Calculated properties

Formula	Space group	System	Theory	Remark	Work function [eV]
ruthenium diboride (RuB2)	Pmmn	(100) surface plane, 7.1 Å thick film	PBEsol	-	4.98
Mn2PAsS6	Cm	isolated sheet, 1 ML	r2SCAN	doubtful	4.83
ZrTi3Se8	-	sheet	HSE06	-	5.21
PdNiGeSi(001) surface	P21	16.7 Å thick film	LDA	-	4.75
Ag	-	(0001) film, about 10 Å thick, with Al for the outermost Ag	RPBE+D3+SOC	-	4.03
PbBi	-	(010) film, about 13 Å thick (on the ordered crystal's own axes), with Sn for the outermost Pb	PBE+D3(BJ)	-	3.79
PdNiGe2(010) surface	P21/m	7.1 Å thick film	PBE	-	4.47
PtNiCuAl2	P3m1	(11-20) surface, 8.1 Å film	PBE	-	4.65
Ti2CS(11-20) surface	P63/mmc	7.9 Å thick film	r2SCAN	-	3.81
TaNbN2	P-6m2	(11-20) surface, 6.0 Å film	PBEsol	-	3.72
CoFe(010) surface	Cmmm	8.0 Å thick film	LDA	-	5.27
strontium (Sr)	-	(311)-oriented slab, thickness ≈ 8 Å, Pb substituted for the outermost Sr	PBEsol	-	2.76
SrCu2N2(110) surface	P2/m	12.5 Å thick film	PBEsol	-	2.96
alpha-tantalum hemicarbide(10-10) surface	-	5.4 Å thick film	PBEsol	-	3.26
Ru3Rh4(100) surface	C2/m	4.5 Å thick film	LDA	-	4.80
TiNbCN(11-20) surface	R3m	7.7 Å thick film	PBE	-	3.53